Simulation summary

Zr8Ir3Rh3Co2 (space group Cm) / HSE06 (remark: doubtful: it includes the strain energy of another functional's geometry) / mixing energy relative to Zr4Rh3Co and Zr4Ir3Co in the Pm structure: -11.01 meV atom⁻¹